Calculated properties

[DFT-PBEsol] KZnErH6 (space group P3m1) (remark: not the ground state): maximum local spin moment = 2.567 μB
[DFT-r2SCAN] AgNiVO4 (space group Pnma): maximum local spin moment = 1.680 μB
[PBE+U] Ba2NiSe3O9 (space group P-1): maximum local spin moment = 1.800 μB
[DFT-PBEsol] CoSO4 (space group Cmcm), spins ferromagnetic: maximum local spin moment = 2.692 μB [measured: CoSO4 (CrVO4 type, Cmcm): ordered moment = 3.3 μB (for Co)]
[PBE+U] Mn2TaNbO7 (space group Cmc21): maximum local spin moment = 4.650 μB
[DFT (LDA)] MnV2O6 (space group C2/m), at 16 GPa: maximum local spin moment = 3.646 μB
[DFT-r2SCAN] CdMn2P2O10 (space group Fddd): maximum local spin moment = 3.220 μB
[PBE+U] Gd11Ni4Ag9 (space group Cmmm): maximum local spin moment = 7.080 μB
[DFT-r2SCAN] SrVOF4 (space group Fdd2): maximum local spin moment = 1.060 μB
[DFT-r2SCAN] LiCr4Co3O12 (space group Im-3): maximum local spin moment = 2.590 μB
[mBJ] MnZnS2 (space group Cm), +1.5% equibiaxial strain in (010): maximum local spin moment = 4.269 μB
[DFT-r2SCAN] Gd2O3 (gadolinium(III) oxide) (space group P6/mmm): maximum local spin moment = 6.758 μB